hexagonal La2O3 (space group P-3m1), Si on La's site next to a vacancy of La, charge -1, spin 1/2, about C1 symmetry, nucleus: O with 1 O at 2.40 Å and 4 La at 2.40 to 2.51 Å, 2.4 Å from the atom with the most spin
functional: DD-PBE0 on HSE06 geometries
remark: this charge is never the stable one
isotropic ¹⁷O HFCC: -42.1 MHz
¹⁷O dipolar hyperfine coupling T (A∥ = a_iso + 2T): -40.8 MHz
e²qQ/h for ¹⁷O: -4.20 MHz
spin density integrated over the atom's Voronoi cell: 0.250 electrons

β2 phase of the otherwise clean InAs(001)-(2×4) surface, reaction H* → H(g) (desorption of a radical) at a surface As atom, a neighbouring As bears nothing, the dimer is a top one, 2.96 nm² cell
functional: r²SCAN+rVV10
remark: not checked against measurements
desorption reaction energy: 1.96 eV

4H-SiC (space group P63mc), Mg on Si's site next to interstitial O, 4H polytype, charge -1, spin 1/2, on the quasi-cubic site of Si, about Cs symmetry, nucleus: Mg with 1 O at 1.94 Å and 4 C at 2.05 to 2.34 Å, part of the defect, 2.34 Å from the atom with the most spin
functional: PBEsol on HSE06 geometries
remark: the isotropic part lacks core polarization
²⁵Mg Fermi contact term a_iso: 0.74 MHz
anisotropic ²⁵Mg hyperfine coupling constant b (A∥ = a + 2b): -0.29 MHz

clean (110)-oriented In0.5Ga0.5As surface, surface Ga atom (bonded to 3 As, and to O of the adsorbate; 0.6 Å below the adsorbate-free surface's top heavy atom) beside intact adsorbed acetic acid, adsorbate coverage of 0.69 per nm²
functional: PBEsol ΔSCF on r²SCAN+rVV10 geometries
remark: its lab check passed, but had no case like this; the alloy is an ordered stand-in
binding energy offset of the gallium 2p3/2 photoemission peak from the substrate's own peak: 0.13 eV

near-interface V_O–N defect in the HfO2/GaN(0001) stack, amorphous HfO2 on GaN(0001) (Ga face), interface no. 1, 0.8 Å from the interface into the HfO2
functional: HISS
remark: one site in one model; a metastable level in HSE06; includes a wider rearrangement of the stack; the same calculation in HSE06 missed its lab check
energy of the +1/0 transition level relative to the valence-band edge of GaN: 1.37 eV
energy of the 0/-1 transition level relative to the valence-band edge of GaN: 1.56 eV

interstitial F at the (10-12) twin boundary in WC-type TaN, one solute atom per 0.69 nm²
functional: RPBE
remark: not checked against measurements
free-surface minus interface segregation energy per solute atom (Rice-Wang, negative = embrittling), with the most stable site on either fracture surface: -3.55 eV

In-Ga-Zn oxide (amorphous, 1:1:2 metal atomic ratio), In atom (bonded to 5 O; 3.88 Å from the defect) at an O vacancy holding one H (charge -1; as H on metal; the missing O was bonded to 1 In, 1 Ga and 1 Zn; nearest metals Ga at 1.7 Å, In at 2.2 Å, Zn at 2.4 Å, Zn at 3.1 Å and Zn at 3.2 Å)
functional: r2SCAN meta-GGA
remark: such values missed their lab check, which had only other elements; a learned potential made the glass; it may ionize in a larger cell; metals trap two of the electrons, and in HSE06 such forms are almost never as stable as charge +1
¹¹⁵In C_Q: 227 MHz
quadrupole asymmetry parameter η: 0.63

In-Ga-Zn oxide (amorphous, 2:1:3 metal atomic ratio), 12 O atoms (those within 4 Å of the defect) at interstitial H (charge -1; as H on metal; nearest metals Zn at 1.6 Å, Zn at 1.7 Å, Ga at 2.5 Å, Zn at 2.5 Å and Ga at 3.0 Å)
functional: r2SCAN meta-GGA
remark: not checked against measurements; a learned potential made the glass; usually not the lowest form at this charge; without the cell's charged background, about 0.2 eV higher per unit of positive charge
initial-state contribution to the mean oxygen 1s binding-energy shift from the same atoms in the absence of the defect: 0.01 eV

amorphous HfO2 with a surface OH density of 6.7 nm⁻², C atom (in C4H10AlO; bonded to H, O and 2 C) of the adsorbed product of the step O-H* + AlMe2(OiPr) → O-AlMe(OiPr)* + CH4, adsorbate coverage of 0.84 per nm²
functional: r²SCAN+rVV10
remark: one small patch, and a learned potential made the glass; the product may have lower forms
C-H bond distance: 1.10 angstrom
C-O bond distance: 1.44 angstrom
bond distance R(C–C): 1.52 angstrom
height above the topmost non-hydrogen atom of the adsorbate-free surface: -0.2 angstrom

amorphous Ta2O5 with a surface OH concentration of 4.7 per nm², reaction O-Zr(NEtMe)3* + H2O → O-Zr(NEtMe)2(OH)* + HNEtMe (co-reactant's ligand exchange; following O-H* + Zr(NEtMe)4 → O-Zr(NEtMe)3* + HNEtMe; the grafted Zr is bonded to one O and one OH of the surface), lateral cell area of 1.27 nm²
functional: r²SCAN+rVV10
remark: not checked against measurements; one patch of a glass that a learned potential made
E_ads of the unreacted molecule (negative = bound): -0.84 eV
energy of reaction from isolated reactants to isolated products, at the best site identified: -0.76 eV

CH3C(O)2CHC(CH3)O adsorbed on Pt(111)
functional: RPBE//rev-vdW-DF2
remark: the same calculation in rev-vdW-DF2 missed its lab check
formation energy referenced to gas-phase CH4, H2O and H2: 8.85 eV

LiNbO3 (space group R3c), LiNbO3-type structure, in biaxial tension in (11-20), equal strains in the plane, free along its normal
functional: RPBE
remark: the structure may change to another form before the highest stress; past the first instability in r2SCAN
average in-plane true stress at 10.4% biaxial strain: 8.36 GPa
average in-plane true stress at 10.7% biaxial strain: 8.50 GPa
average in-plane true stress at 11.4% biaxial strain: 8.51 GPa
average in-plane true stress at 12% biaxial strain: 8.38 GPa
average in-plane true stress at 14% biaxial strain: 2.81 GPa